When In3GaAl4N2P6 (Cm) is calculated with r²SCAN, the ⟨d$_{NN}$⟩ for In is 2.222 Å and the ⟨d$_{NN}$⟩ for Ga is 2.074 Å.

We ran PBEsol on In$_{4}$BNP$_{4}$ (Cm) and found that its ⟨d$_{NN}$⟩ for In is 2.378 Å.